Ga₃AlSeTe₂S₃ (Cm); DFT (PBEsol); average DOS within approximately ±0.4 eV of the Fermi level: 0.081 states/eV per atom; E_mix (ref. Ga₃AlSeTe₅ and Ga₃AlSeS₅, both Cm): 39.57 meV/atom
Mg2Sr (I41/amd); r2SCAN meta-GGA; average DOS within approximately ±0.4 eV of the Fermi level: 0.717 states/eV per atom
YZrZn2 (P4/mmm); N12; average DOS within approximately ±0.4 eV of the Fermi level: 0.773 states/eV per atom
Y6Ge2TeSe3 (C2); HSE06 hybrid DFT; average DOS within approximately ±0.4 eV of the Fermi level: 0.265 states/eV per atom; E_mix (ref. Y₃GeTe₂ and Y₃GeSe₂, both Immm): 11.37 meV/atom
CaPdGa₂Sn (Fmm2); HSE06 hybrid DFT; average DOS within approximately ±0.4 eV of the Fermi level: 0.265 states/eV per atom
IrRhPt10 (I4/mmm), +3% biaxial strain in the (001) plane; DFT (PBEsol); average DOS within approximately ±0.4 eV of the Fermi level: 1.488 states/eV per atom; energy difference ΔE with respect to the unstrained lattice: 23.59 meV/atom; average of the two in-plane principal stresses (tension taken as positive): 7.552 GPa
Ba2SrCa3Mg6 (C2/m); r2SCAN meta-GGA; average DOS within approximately ±0.4 eV of the Fermi level: 0.843 states/eV per atom; Hill-averaged shear modulus GH: 12.23 GPa; VRH Young's modulus: 30.59 GPa; maximum phonon frequency at Γ (simulation cell): 187.4 cm⁻¹; E_mix (ref. BaCaMg₂ and SrCaMg₂, both P4/mmm): 0.888 meV/atom; Poisson's ratio (Hill): 0.250
Ba2HfTiRh2P4 (C222); vdW-DF; average DOS within approximately ±0.4 eV of the Fermi level: 0.482 states/eV per atom
Pd₆FeCoAg₄ (I4/mmm); DFT-LDA (remark: not the ground state); average DOS within approximately ±0.4 eV of the Fermi level: 0.707 states/eV per atom; spin polarization near the Fermi level: -44.66 %; largest local spin magnetic moment μ_spin: 3.058 μ_B
SrMg₆In₂ (P4/mmm); r2SCAN meta-GGA; average DOS within approximately ±0.4 eV of the Fermi level: 0.386 states/eV per atom; maximum phonon frequency at Γ (simulation cell): 246.2 cm⁻¹
Pt₅S₃Se₅Te₂ (P3m1), (0001)-plane biaxial strain: -3%, cell clamped out of plane; HSEsol; average DOS within approximately ±0.4 eV of the Fermi level: 0.159 states/eV per atom
Ta₅Pd (Cmmm); DFT (PBEsol); average DOS within approximately ±0.4 eV of the Fermi level: 0.898 states/eV per atom
AuNiAgIn (F222); r2SCAN meta-GGA; average DOS within approximately ±0.4 eV of the Fermi level: 0.492 states/eV per atom; maximum phonon frequency at Γ (simulation cell): 186.6 cm⁻¹; E_mix (ref. AuAg₂In and AuNi₂In, both I4̄m2): 67.67 meV/atom
Mg₄ZnCd₃Hg₄ (P4̄3m); HSEsol; average DOS within approximately ±0.4 eV of the Fermi level: 0.326 states/eV per atom
Cu₂ZrTe₃ (C2/m), P = 4 GPa; r2SCAN meta-GGA; average DOS within approximately ±0.4 eV of the Fermi level: 0.107 states/eV per atom
Ca₂NiSbO₆ (Fm3̄m); BLYP (remark: doubtful: the average over energy may be far from the value at the Fermi level itself, and can even change the other way); average DOS within approximately ±0.4 eV of the Fermi level: 0.185 states/eV per atom